rhombohedral InSCl in R3m was studied in rev-vdW-DF2, where its computed band gap equals 2.14 eV.

trigonal Li5Zn2P3 in P3m1 was studied in HSE06 hybrid DFT, where its computed band gap equals 1.92 eV.

rhombohedral TlCrS2 in R3m was studied in r²SCAN+rVV10, where its computed band gap equals 0.14 eV.

Within HSE06 hybrid DFT, tetragonal Cs2MnSnCl6 in P4/mmm is found to have a computed band gap of 1.94 eV.

Li2LaSn in Fm-3m was studied in DFT (PBE), where its computed band gap equals 0.00 eV.

rhombohedral magnesium carbodiimide in R-3m was studied in HSE06 hybrid DFT, where its computed band gap equals 5.08 eV.

Ac2O2(C4O4) in C2/m was studied in HSE06 hybrid DFT, where its computed band gap equals 4.15 eV.

γ-TiCu in P4/nmm was studied in DFT (PBEsol), where its computed band gap equals 0.00 eV.

hexagonal KCuSe in P6_3/mmc was studied in HSE06 hybrid DFT, where its computed band gap equals 1.42 eV.

Within DD-r²SCANH with spin-orbit coupling, rhombohedral MgZnSn2O6 in R3 is found to have a computed band gap of 4.73 eV.

tetragonal HgGaBSe4 in I-4 was studied in GW (G0W0 from r²SCAN), where its computed band gap equals 2.18 eV.

Within HSE06 hybrid DFT, trigonal ScSiTe3 in P-31m is found to have a computed band gap of 1.24 eV.

rhombohedral LiTa(BO3)2 in R-3 was studied in HSE06 hybrid DFT, where its computed band gap equals 5.79 eV.

orthorhombic Zn3SeS2 in Cmc2_1 was studied in HSE06 hybrid DFT, where its computed band gap equals 2.72 eV.

ZnAl2As4 in P21 was studied in HSE06 hybrid DFT, where its computed band gap equals 1.82 eV.

Within HSE06 hybrid DFT, cubic plumbous oxide in Fm-3m is found to have a computed band gap of 0.00 eV. Experimentally, PbO (phase not stated) has a band gap of 1.9 eV (298 K).

cubic Na2Pb2O3 in I2_13 was studied in HSE06 hybrid DFT, where its computed band gap equals 1.66 eV.

tetragonal Cs2MgSiO4 in I-4 was studied in HSE06 hybrid DFT, where its computed band gap equals 5.99 eV.

Within HSE06 hybrid DFT, orthorhombic dipotassium selenide in Pnma is found to have a computed band gap of 2.88 eV.

ilmenite-type magnesium metastannate was studied in HSE06 hybrid DFT, where its computed band gap equals 4.60 eV. Experimentally, MgSnO3 (phase not stated) has an optical gap of 3.38 eV (film, direct allowed, spray-deposited from 1:1 Mg:Sn solution, annealed at 500 C, Tauc plot).

Within r2SCAN meta-GGA, CdZn in Pnma is found to have a computed band gap of 0.00 eV.

Within r2SCAN meta-GGA, Li2HgO2 in I4/mmm is found to have a computed band gap of 3.09 eV.

Within an optimally tuned hybrid with spin-orbit coupling, monoclinic RbIF2 in C2/m is found to have a computed band gap of 6.38 eV.

Within HSE06 hybrid DFT, Ca2AsCl in R-3m is found to have a computed band gap of 2.05 eV.